DFT results

crystal & symmetry & system & observed & functional & result \\
\hline
tetragonal Na$_{4}$SiO$_{4}$ & I$\bar{4}$ & - & Na4SiO4 (hexagonal): density 2.5 g/cm³ & r2SCAN meta-GGA & density 2.25 g/cm³; energy above competing phases 165 meV/atom; cohesive energy 4.37 eV/atom \\
CaRh6P4 & P-6m2 & - & - & r2SCAN meta-GGA & density 8.37 g/cm³; energy above competing phases 41 meV/atom; cohesive energy 5.31 eV/atom; states at Fermi level 0.47 per eV per atom \\
tetragonal Ta$_{3}$Si & I$\bar{4}$ & - & Ta3Si (PTi3 type, P42/n): density 14.11 g/cm³ & r2SCAN meta-GGA & density 14.09 g/cm³; energy above competing phases 27 meV/atom; cohesive energy 7.59 eV/atom; states at Fermi level 0.52 per eV per atom \\
hexagonal GaCo$_{5}$Fe$_{4}$ & P6$_{3}$/mmc & - & - & r2SCAN meta-GGA & density 8.30 g/cm³; energy above competing phases 88 meV/atom; cohesive energy 4.66 eV/atom; states at Fermi level 0.14 per eV per atom \\
MnP2O6 & I4122 & - & MnP2O6 (amorphous): density 2.92 g/cm³ (melt-quenched glass) & DFT (PBE) & density 1.30 g/cm³; energy above competing phases 40 meV/atom; cohesive energy 5.25 eV/atom \\
PbSnS2 & Pmc21 & - & PbSnS2 (teallite, Pnma): density 6.36 g/cm³ & r2SCAN+rVV10 & density 6.42 g/cm³; energy above competing phases -2 meV/atom; cohesive energy 3.78 eV/atom \\
tetragonal Zn$_{2}$Mn$_{6}$N & I4/mmm & - & - & r2SCAN meta-GGA & density 6.49 g/cm³; cohesive energy 3.21 eV/atom; states at Fermi level 0.49 per eV per atom \\
tetragonal BeMn$_{2}$As$_{2}$ & P4$_{2}$/nmc & - & - & r2SCAN meta-GGA & density 4.99 g/cm³; energy above competing phases 86 meV/atom; cohesive energy 3.48 eV/atom \\
monoclinic YGd$_{15}$O$_{20}$Se$_{4}$ & Pm & - & - & r2SCAN meta-GGA & density 8.02 g/cm³; energy above competing phases 30 meV/atom; cohesive energy 6.79 eV/atom \\
CuSiO3 & Pmma & - & - & r2SCAN meta-GGA & density 3.98 g/cm³; energy above competing phases 56 meV/atom; cohesive energy 5.48 eV/atom \\
orthorhombic GaNi$_{2}$Y$_{6}$ & Immm & - & - & r2SCAN meta-GGA & density 5.36 g/cm³; energy above competing phases 8 meV/atom; cohesive energy 4.45 eV/atom; states at Fermi level 0.87 per eV per atom \\
monoclinic Rb$_{2}$VO$_{6}$As & P2$_{1}$ & - & - & r2SCAN meta-GGA & density 3.32 g/cm³; cohesive energy 4.70 eV/atom \\
Hf7B4N5 & R-3m & - & - & DFT (PBE) & density 12.73 g/cm³; energy above competing phases 14 meV/atom; cohesive energy 7.42 eV/atom; states at Fermi level 0.23 per eV per atom \\
TbPt4Cd3 & I4/mmm & - & - & r2SCAN meta-GGA & density 14.79 g/cm³; energy above competing phases 93 meV/atom; states at Fermi level 0.36 per eV per atom \\
tetragonal V$_{4}$TiC$_{4}$ & I4/m & - & - & r2SCAN meta-GGA & density 5.47 g/cm³; energy above competing phases 31 meV/atom; cohesive energy 6.67 eV/atom; states at Fermi level 0.57 per eV per atom \\
tetragonal V$_{8}$N & P4$_{2}$/mnm & - & - & r2SCAN meta-GGA & density 6.28 g/cm³; energy above competing phases -13 meV/atom; cohesive energy 5.07 eV/atom; states at Fermi level 0.95 per eV per atom \\
tetragonal K$_{2}$GeI$_{6}$ & P4/mnc & - & - & r2SCAN+rVV10 & density 4.44 g/cm³; energy above competing phases 81 meV/atom; cohesive energy 2.46 eV/atom \\
trigonal As & P$\bar{3}$m1 & - & As (A7, R-3m): density 5.72 g/cm³ (298 K); As (R-3m): cohesive energy 285.3 kJ/mol (0 K) & r2SCAN+rVV10 & density 4.93 g/cm³; energy above competing phases 6 meV/atom; cohesive energy 3.06 eV/atom; states at Fermi level 0.11 per eV per atom \\
rhombohedral BiNaS$_{2}$ & R$\bar{3}$m & - & - & DFT (PBE) & density 5.03 g/cm³; cohesive energy 3.19 eV/atom \\
monoclinic UCdPb$_{2}$O$_{6}$ & P2$_{1}$/c & - & - & r2SCAN meta-GGA & density 9.28 g/cm³; energy above competing phases 20 meV/atom; cohesive energy 5.01 eV/atom \\
hexagonal V$_{3}$B$_{2}$P$_{2}$ & P6$_{3}$/mmc & non-spin-polarized & - & r2SCAN meta-GGA & density 5.22 g/cm³; cohesive energy 5.60 eV/atom; states at Fermi level 0.34 per eV per atom \\
tetragonal Pd$_{2}$RuZr$_{6}$ & I4/mcm & - & - & r2SCAN meta-GGA & density 7.92 g/cm³; energy above competing phases 53 meV/atom; cohesive energy 5.84 eV/atom; states at Fermi level 1.23 per eV per atom \\
Au2CdSn7 & R3m & - & - & r2SCAN meta-GGA & density 7.47 g/cm³; cohesive energy 3.12 eV/atom; states at Fermi level 0.259 per eV per atom \\
orthorhombic CsB$_{2}$F$_{7}$ & Pba2 & - & - & DFT (PBE) & density 2.61 g/cm³; energy above competing phases 0 meV/atom; cohesive energy 5.08 eV/atom \\